According to r2SCAN+rVV10 with HSE06 band edges, Mg_Ga in Ga4CdSb4Se (R3m) (3a site (0, 0, 0.4), most favorable growth conditions for the defect) has a midgap formation energy of 0.77 eV.
According to r2SCAN+rVV10, GaBa3O (001) (Pnma) (outermost layer 2 Ba, subsurface Ba) has a work function Φ of 2.2 eV.
According to HSE06, Al on Si's site next to interstitial K in α-quartz SiO2 (P3221) (remark: the host may rearrange around Al_Si–K_i(-2); some electrons of Al_Si–K_i(-2) may be the host's own) has a net spin magnetic moment ms at defect charge -2 of 0 μB.
At the r2SCAN level, a single gold impurity atom in 211 MAX phase AlTi2C (remark: it replaces Al; with a chemical potential of -0.83 eV for the replaced atom) shows an enthalpy of solution from the pure element of -0.49 eV.
According to r2SCAN, Al8Ir2V (100) (Immm) (outermost layer Al8Ir2V, subsurface Al8Ir2V) has a direction-averaged surface stress (tensile positive) of 2.3 N/m.
According to r2SCAN+rVV10 with HSE06 band edges, N_Se in 2H-MoSe2 (P63/mmc) (remark: The perfect crystal gains by a distortion that a defect or a carrier set off in another calculation, so it is probably unstable at 0 K, and these numbers are for the undistorted form) has an unpaired-spin count for q = 0 of 1 and an unpaired-spin count for q = -1 of 0.00.
According to HSE06, the (Be_Ga–Be_i) defect complex in α-GaN has a net spin magnetic moment ms at defect charge +1 of 0 μB.
At the HSE06 level, the (Zr_In–V_In) defect complex in c-In2O3 (remark: the host may rearrange around Zr_In–v_In(+1)) shows a metastable trap level Et − Ev (+1/0) of 1.88 eV and a metastable donor ionization energy (+1/0) of 0.73 eV.
According to r2SCAN, a neutral Si vacancy in LaCuSi (P63/mmc) (Si-rich) has an unrelaxed E_form of 2.81 eV and a ΔM_tot of 0.0 μB.
At the r2SCAN level, InMgCa3 (001) (Cmcm) (outermost layer InMgCa3, subsurface InMgCa3) shows a work function Φ of 3.1 eV.
At the r2SCAN+U level, V2Ga2O7 (10-1) (C2/c) (outermost layer 2 O, subsurface V (out of GaV), Ga (out of GaV) and O) shows a perpendicular relaxation of the outermost oxygen atoms away from the slab's central plane of 0.31 angstrom.
According to HSE06, WSc6O12 (10-11) (R-3) (outermost layer 2 O, subsurface Sc, from the bulk band edges) has a valence band maximum below the vacuum level of 7.9 eV.
According to r2SCAN, the (111) surface of Y3Pd5 (Cmcm) (ending in Pd over YPd) has a work function Φ of 3.9 eV.
According to r2SCAN, the (110) surface of Zn3V2O8 (Cmce) (ending in O over half a plane of O and ZnVO, from the bulk band edges) has a valence band maximum below the vacuum level of 8.0 eV.
At the r2SCAN with HSE06 band edges level, V_O in ScY3O6 (Ia-3) (defect formation energy minimized over growth conditions) shows a midgap formation energy of -1.38 eV.
At the r2SCAN level, Al2FeMn (101) (I4/mmm) (outermost layer half a plane of Mn, subsurface Al) shows a work function Φ of 4.0 eV.
At the HSE06 level, HfCrCuS4 (001) (Imma) (outermost layer Cu, subsurface Cr2S4, from the bulk band edges) shows an electron affinity χ of 4.8 eV.
At the HSE06 level, vanadium at the Mg position in MgNa6S4 (P63mc) shows a trap level Et − Ev (+2/+1) of 0.54 eV, a trap depth Ec − Et (+2/+1) of 3.02 eV, a trap level Et − Ev (+1/0) of 2.54 eV and a donor ionization energy (+1/0) of 1.02 eV.
According to r2SCAN, ordered In0.5GaAl0.5O3 (100) (C2/c) (outermost layer Ga, subsurface O) has a computed energy gap at the surface of 2.35 eV.
At the r2SCAN with HSE06 band edges level, Co_i in CoAgO2 (P63/mmc) (defect formation energy minimized over growth conditions) shows a midgap formation energy of 4.21 eV.
At the r2SCAN+rVV10 level, In5AgTe8 (101) (P-42m) (outermost layer 2 Te, subsurface 2 In) shows an occupied surface-state energy relative to the VBM of 0.12 eV and a direction-averaged surface stress (tensile positive) of 0.2 N/m.
According to HSE06, BaSi7P10 (01-1) (P1) (outermost layer P, subsurface Si, from the bulk band edges) has an electron affinity χ of 4.7 eV.
According to r2SCAN with HSE06 band edges, interstitial H in Mg2SiSe4 (Pnma) has a trap level Et − Ev (+1/-1) of 1.62 eV and a trap depth Ec − Et (+1/-1) of 1.44 eV.
At the r2SCAN level, In2ZnRh4Y (001) (P4/mmm) (outermost layer 2 Rh, subsurface ZnIn) shows a work function Φ of 4.2 eV.
At the r2SCAN+rVV10 level, V_Se^0 in 4H-GaSe (Wyckoff position 2a at (0, 0, 0.21), Se-rich limit) shows an unrelaxed E_form of 3.52 eV and a ΔM_tot of 0.0 μB.
According to r2SCAN+rVV10 with HSE06 band edges, H_i in rock-salt PbTe (defect formation energy minimized over growth conditions) has a midgap formation energy of 1.80 eV.
At the r2SCAN+rVV10 level, Sn2GeF8 (100) (C2/m) (outermost layer Sn, subsurface 3 F) shows a specific surface energy of 0.2 J m-2.
At the r2SCAN+rVV10 level, the (100) surface plane of maslovite (PtBiTe) (outermost layer BiTe, subsurface 2 Pt) shows a direction-averaged surface stress (tensile positive) of 1.8 N/m.
According to r2SCAN, Ti3AlN4 (210) (Pm-3m) (outermost layer half a plane of Ti2N2, subsurface AlTiN2) has a work function Φ of 2.6 eV.
According to HSE06, the (10-11) surface of Y3Mg2TiS8 (R-3m) (ending in half a plane of Y over Mg, from the bulk band edges) has an electron affinity χ of 2.9 eV.
At the r2SCAN+rVV10 with HSE06 band edges level, F on O's site in BiCuO2 (P21/m) (site 2e at 0.12 0.25 0.7) shows a trap level Et − Ev (+1/-1) of 1.63 eV and a trap depth Ec − Et (+1/-1) of 0.20 eV.
According to HSE06, W3Ba2O10 (001) (C2/m) (outermost layer half a plane of O, subsurface WO2, from the bulk band edges) has an electron affinity χ of 3.7 eV.